Simulation summary

When B₂FeLi₂MnO₆ (Cc) is calculated with r2SCAN+U, the formation energy is -2.34 eV/atom.